Calculated properties

The reaction O-H* + Si(OH)(OtBu)3 → O-Si(OtBu)3* + H2O (Si(OH)(OtBu)3 = tris(tert-butoxy)(hydroxy)silane) on a-SiO2 (4.1 OH/nm²) (1.45 nm² slab cell, gas phase at 10 Pa) was studied in transition-state theory on HSE06-D3(BJ)//r2SCAN+rVV10 (remark: r2SCAN+rVV10 missed its lab check on sticking probabilities; one patch of a glass that a learned potential made; the slab has a lower form; with estimated vibrations), where its log10 of the rate constant from the adsorbed state in s⁻¹ at 250 °C equals -3.9.
The reaction [C11H19O2]* + Ru(tmm)(CO)3 → [C11H19O2]Ru(tmm)(CO)2* + CO (Ru(tmm)(CO)3 = tricarbonyl(trimethylenemethane)ruthenium) at a full inhibitor layer of 2,2,6,6-tetramethyl-3,5-heptanedione (enol) (bound by Hthd + NH2* → C11H19O2* + NH3; 1.7 per nm²), less one molecule per cell, on amorphous Si3N4 surface with 4.3 NH2 nm⁻² and 4.3 NH nm⁻² (1.16 nm² slab cell, gas phase at 10 Pa) was studied in transition-state theory on optB88-vdW//r2SCAN+rVV10 (remark: not checked against measurements; an unconfirmed saddle; its edge-sharing tetrahedra may be unusually reactive; one patch of a glass that a learned potential made; the reference layer relaxed to a lower form; the slab has a lower form; with estimated vibrations), where its log10 of the rate constant from the adsorbed state in s⁻¹ at 250 °C equals -7.0.